First-principles data

When C16H16O2S (space group P-1) is calculated with r2SCAN+rVV10, the electron mass (at 7° from [1−10]) is 2.2 m_e, the electron mass (at 3° from [110]) is 8.8 m_e and the electron mass (normal to the ab plane) is 38 m_e.
We ran r2SCAN+U on Cs3V4O8(TeO3)2Cl (space group Pnnm) and found that its electron mass (along c) is 3.4 m_e and its electron mass (along a) is 34 m_e.
When KMn(SO4)2 (space group P-1) is calculated with r2SCAN+U, the electron mass (at 7° from a) is 4.2 m_e and the electron mass (at 16° from the normal to the ac plane) is 24 m_e.
We ran r2SCAN+rVV10 on C20H16MnN6O10 (space group P-1) and found that its electron mass (at 3° from c) is 4.7 m_e, its electron mass (at 7° from a) is 8.8 m_e and its electron mass (normal to the ac plane) is 33 m_e.
When C2H9N5O7 (space group P-1) is calculated with r2SCAN+rVV10, the electron mass (at 24° from the normal to the bc plane) is 18 m_e and the electron mass (at 10° from [1−1−1]) is 36 m_e.
We ran DFT (r2SCAN) on magnesium monoxide (space group R-3m) and found that its electron mass (in the ab plane) is 0.38 m_e and its electron mass (along c) is 1.3 m_e.
When Cm2GeBr2 (space group P-3m1) is calculated with r2SCAN+rVV10, the electron mass (in the ab plane) is 0.28 m_e and the electron mass (along c) is 1.2 m_e.
When CaMg6MnO8 (space group P4/mmm) is calculated with r2SCAN+U, the electron mass (in the ab plane) is 0.36 m_e and the electron mass (along c) is 0.35 m_e.
We ran r2SCAN+rVV10 on CsLiBeBr4 (space group P21/m) and found that its electron mass (along b) is 0.33 m_e, its electron mass (at 17° from the normal to the ab plane) is 0.35 m_e and its electron mass (at 17° from a) is 0.36 m_e.
When CsFe2PuCl8 (space group C2) is calculated with r2SCAN+U+rVV10, the electron mass (along b) is 14 m_e.
When K7NbP4 (space group Pmn21) is calculated with r2SCAN+rVV10, the electron mass (along c) is 2.4 m_e, the electron mass (along b) is 4.7 m_e and the electron mass (along a) is 5.3 m_e.
We ran DFT (r2SCAN) on PmCoH6 (space group R-3m) and found that its electron mass (in the ab plane) is 0.66 m_e and its electron mass (along c) is 0.69 m_e.
When LiAg2InCl6 (space group R3) is calculated with DFT (r2SCAN), the electron mass (in the ab plane) is 0.47 m_e and the electron mass (along c) is 0.49 m_e.
When Ca5In2Sb6 (space group Pbam) is calculated with r2SCAN+rVV10, the electron mass (along c) is 0.22 m_e, the electron mass (along b) is 0.27 m_e and the electron mass (along a) is 1.7 m_e.
We ran DFT (r2SCAN) on Ca(BF4)F (space group C2/c) and found that its electron mass (at 4° from [10−1]) is 0.64 m_e, its electron mass (along b) is 0.65 m_e and its electron mass (at 3° from [101]) is 0.72 m_e.
We ran DFT (r2SCAN) on Sr3NpO6 (space group R-3) and found that its electron mass (in the ab plane) is 48 m_e.